We ran DFT-PBE on tetragonal GeSi2 (I-4m2, no. 119) (+2% [001] uniaxial strain) and found that its lowest optical-branch frequency at the BZ center (negative for an imaginary mode) is 99.28 cm⁻¹.